Ba2TaO4 (I4/mmm), -1.6% uniaxial strain along [001] by HSE12s -> theoretical band gap 0.00 eV
Rb2TeSeS4 (P1), uniaxial [001] strain of -1.2% by r2SCAN+D3(BJ)-ATM -> theoretical smallest direct gap 1.504 eV
CrTa2Si2C5 (P3m1) by PET-OMat-S (machine-learned potential) (remark: without LO-TO splitting) -> top optical phonon 769 cm⁻¹
Al4NiRh2 (R-3m) by HSE06 -> lowest optical phonon at the zone centre (negative if imaginary) 116.7 cm⁻¹
As2SO2 (P1), ordering with P1 symmetry, 67% of pairs unlike by G0W0+BSE -> binding energy of the lowest direct exciton 0.779 eV, energy of the lowest bright exciton 4.362 eV, refractive index at 589 nm with excitons 2.144
C4Cl3CoO4Si (R3), at 4.5 gigapascals by LDA (remark: doubtful) -> hole mass (harmonic mean over directions) 5.982 m_e
W3TiC2Ge2 (P3m1) by PBEsol (remark: without LO-TO splitting) -> top optical phonon 683 cm⁻¹
Sn2Pb3SSe4 (R3m) by GAM -> energy of formation -0.40 eV per atom